1. silicon ad-atom on a free-standing single sheet of hexagonal BN: hybrid DFT (HSE06) (remark: the conduction band edge is a weakly bound state; such values missed their lab check) transition level below conduction band (+2/+1) 6.75 eV, transition level below conduction band (+1/0) 4.37 eV, transition level below conduction band (0/-1) 0.88 eV
2. Si(100)-(2×1), with one Cl on each dimer atom, etch step (*Si)GeCl3 + Cl(g) → *Si• + GeCl4(g) (Cl• breaking the last Ge-Si back bond, from the Ge side; once the site has reacted with 2 Cl2; Ge in place of the reacting Si atom), 1.18 nm² cell: transition-state theory on HSE06-D3(BJ)//r2SCAN+rVV10 with a CCSD(T) cluster correction (remark: this method missed its lab check on barriers; a lower path may exist; includes the strain of a crowded layer; semilocal DFT tends to lower or remove radicals' barriers) log10 of the rate constant of crossing the barrier in s⁻¹ (from the adsorbed state, 25 °C) 2.7